Simulation summary

Calculations on N_O in DyCuO2 (R-3m) with the study of a defect (r2SCAN, against HSE06's band edges, with one trapped carrier's self-interaction removed) yield a defect formation energy E_f (EF at midgap, most favorable chemical potentials) of 3.55 eV.
Calculations on Sc8C3O6 (P-31m) with r2SCAN yield a magnetization M of 0.0 μ_B/atom.
Calculations on TmSbO4 (P-1) with HSE06 (remark: 4f levels left out) yield a calculated bandgap of 4.3 eV.
Calculations on the (110) surface of Sc4SbO4(AsO4)3 (P-4m2) with r2SCAN yield an E_surf of 0.9 J/m2.